Q: What does MACE-MPA-0 (machine-learned potential) give for Ge2HfTiO6 in Amm2?
A: The formation enthalpy is -2.43 eV per atom.

Task: estimate the MACE-MPA-0 (machine-learned potential) result for TiSnP2I2 in Pm (remark: doubtful: it includes the strain energy of another functional's geometry).
Answer: formation enthalpy -0.30 eV per atom

Task: estimate the MACE-MPA-0 (machine-learned potential) result for YAgS₂O₈ in Amm2.
Answer: formation enthalpy -1.88 eV per atom

Task: estimate the DFT-PBE result for ordered Al₁.₅Ga₀.₅O₃ in R3.
Answer: formation enthalpy -2.71 eV per atom